DFT results

Q: What does optB88-vdW//rev-vdW-DF2 give for the reaction Si(CH3)2(N(C(CH3)(NCH3))(CH3))* → Si(CH3)(N(C(CH3)(NCH3))(CH3))* + CH3* on Ni(111) (remark: the same calculation in rev-vdW-DF2 missed its lab check)?
A: The activation barrier from the adsorbed reactant is 0.82 eV.

Q: What does r²SCAN give for a Ga atom (bonded to 4 O; 2.73 Å from the defect) at interstitial H (charge -1; as H on metal; nearest metals Ga at 1.6 Å, In at 2.7 Å, Ga at 2.7 Å, Ga at 2.9 Å and Zn at 2.9 Å) in underdense amorphous InGaZnO4 of density 5.24 g/cm³ (remark: such values missed their lab check; a learned potential made the glass; usually not the lowest form at this charge)?
A: The quadrupole coupling C_Q of ⁷¹Ga is 21.3 MHz and the field-gradient asymmetry η is 0.47.